DFT results

Compound & System & Method & Remark & QCC C_Q for Zn-67 [MHz] \\
\hline
amorphous InGaZnO$_{4}$ & Zn atom (bonded to 3 O; to 4 O without the defect; 2.65 Å from the defect) at an O vacancy (charge 0; the missing O was bonded to 1 In, 1 Ga and 1 Zn; nearest metals In at 1.6 Å, Ga at 1.6 Å, Zn at 2.7 Å, Zn at 3.1 Å and Ga at 3.4 Å) & HSE06 on r2SCAN geometries & such values missed their lab check; a learned potential made the glass & 42.2 \\